PBEsol on r2SCAN+rVV10 geometries gives a T-phase (P42/nmc) HfO2 (101) film with 6 layers of metal ions and vacuum on both sides (indices referred to a 3.6 × 3.6 × 5.2 Å cell, clean surfaces, 2 Gd substituting for Hf and 1 O vacancy per 45 Å² surface cell, dopants in the second cation layer from the surface) (remark: the same calculation in r2SCAN+rVV10 missed its lab check; the doped film is only metastable; the doped film is only metastable with the dopants in the middle) a segregation energy from the film's middle (negative if favorable) of -0.474 eV per Gd.